formula & symmetry & case & theory & remark & result \\
\hline
AgLa2Y & P4/mmm & - & HSEsol & - & mean density of states in a window of roughly ±0.2 eV centred on EF 0.975 states/eV per atom \\
Ir2Cu2Pd & R-3m & - & HSE06 & - & mean density of states in a window of roughly ±0.2 eV centred on EF 0.565 states/eV per atom \\
TiNiPd2 & P4/mmm & - & r2SCAN+rVV10 & - & mean density of states in a window of roughly ±0.2 eV centred on EF 0.429 states/eV per atom; ⟨vF⟩ 2.324 10⁵ m/s \\
Ti5Pt3 & P-4m2 & - & WC & - & mean density of states in a window of roughly ±0.2 eV centred on EF 0.800 states/eV per atom \\
Sc2IrSn & P4/mmm & - & LDA & - & mean density of states in a window of roughly ±0.2 eV centred on EF 0.578 states/eV per atom \\
hcp Al & P63/mmc & - & HSE06 & - & mean density of states in a window of roughly ±0.2 eV centred on EF 0.361 states/eV per atom; ⟨vF⟩ 16.51 10⁵ m/s \\
Ga4BP4Sb & R3m & at 3 GPa & PBEsol & - & mean density of states in a window of roughly ±0.2 eV centred on EF 0.125 states/eV per atom \\
SnMoS3Te & P3m1 & - & PBEsol & doubtful & mean density of states in a window of roughly ±0.2 eV centred on EF 0.335 states/eV per atom \\